Simulation summary

Formula, Space group, Method, Nearest neighbours (H–O) [Å], Nearest neighbours (H–C) [Å], Nearest neighbours (N–O) [Å], Nearest neighbours (C–O) [Å], Nearest neighbours (C–C) [Å], Nearest neighbours (Cu–O) [Å]
C16H24Cu3N2O22, P-1, r2SCAN+rVV10, 0.97, 1.08, 1.23, 1.25, 1.38, 1.91